First-principles data

GeMo3Si2 (P4/mmm, no. 123), fixed Ru3GeSi2 cell
functional: DFT (PBEsol)
average DOS within approximately ±0.2 eV of the Fermi level: 0.935 states/eV per atom
isotropically averaged Drude plasma energy: 7.482 eV
ab-plane unscreened plasma frequency: 7.713 eV
intraband plasma energy for polarisation parallel to the c axis: 6.998 eV
bulk resistivity × MFP, directional mean: 4.877 10⁻¹⁶ Ω m²
in-plane ρ_0 × λ (⊥ c): 4.509 10⁻¹⁶ Ω m²

InNi3Se2Sn (R-3m, no. 166)
functional: SG4
calculated electronic band gap: 0.00 eV